formula; space group; case; theory; remark; result
CaSc2O4; Pnma; +1.5% uniaxial strain along [010]; HSE06; -; calculated E_gap 5.2 eV
C2 Ti1 Zr2; Immm; -; HSE06; -; "electronic density of states near the Fermi level (within about 0.2 eV) 0.392 states/eV per atom; Voigt–Reuss–Hill shear modulus 112.0 GPa; E_Hill 277.7 GPa; polycrystalline Poisson's ratio ν (Hill average) 0.239; polycrystalline longitudinal elastic wave velocity v_l 7.420 km s⁻¹; polycrystalline shear wave velocity 4.345 km s⁻¹"
Pt3 Rh1; Pm-3m; -; HISS; -; "electronic density of states near the Fermi level (within about 0.2 eV) 1.249 states/eV per atom; avg. Fermi velocity v_F 4.066 10⁵ m/s"
Fe7 Ni2; P-3m1; -; GGA-PBEsol; -; atomic volume 11 A^3/atom
Fe4Co6Pd5Pt; P-1; -; GGA-PBEsol; -; atomic volume 12 A^3/atom
B3 W2; Imm2; -; SevenNet-0 (machine-learned potential); -; bulk elastic modulus 275 GPa
Co2 Fe1 Pt5; Imma; -; SOGGA; -; net spin moment 1.1 μ_B/atom
In1 Nb1 O4; P2/c; +1.5% uniaxial strain along [010]; G0W0+BSE; doubtful: the step to a band edge, which was taken from another method's bands, may not hold here; "optical gap (lowest bright exciton) 4.878 eV; R at 589 nm 15.08 %; index of refraction at 589 nm 2.269"
Al1 In5 P3 Sb3; Amm2; on the lattice of In5AlAs3Sb3; GGA-PBEsol; -; calculated E_gap 0.0 eV
Ag1 Au1 Ga2 Se4; I-4; +0.75% uniaxial strain along [100]; SevenNet-l3i5 (machine-learned potential); -; "E_strain 0.115 meV atom⁻¹; σ_uniaxial (tensile > 0) 0.212 GPa"
Fe5 Si7; I4mm; -1% biaxial strain in the (001) plane; GGA-PBEsol; -; net spin moment 0.2 μ_B/atom
Mn5 Pt1; Cmmm; -; MACE-MPA-0 (machine-learned potential); -; "Voigt–Reuss–Hill shear modulus 76.56 GPa; E_Hill 181.9 GPa; highest zone-center phonon frequency of the computed cell 193.7 cm-1; polycrystalline Poisson's ratio ν (Hill average) 0.188; polycrystalline longitudinal elastic wave velocity v_l 4.387 km s⁻¹; polycrystalline shear wave velocity 2.719 km s⁻¹"
Ge3 Ni2; C2/c; -; r²SCAN; -; atomic volume 15 A^3/atom
Ce2 O6 Zr1; P-3m1; -; GGA-PBEsol; doubtful; directional harmonic mean hole mass ⟨1/m_h*⟩⁻¹ 2.160 m₀
Co1 Ir1 Nb1 Ru1; F-43m; -; LDA; -; "electronic density of states near the Fermi level (within about 0.2 eV) 2.060 states/eV per atom; avg. Fermi velocity v_F 1.839 10⁵ m/s; spin polarisation of the electronic states near the Fermi level -25.15 %; largest local magnetic moment (spin contribution) 0.806 μ_B"
Cu6 In1 Sn1; P-6m2; -1.5% biaxial strain in the (0001) plane; r²SCAN; -; atomic volume 14 A^3/atom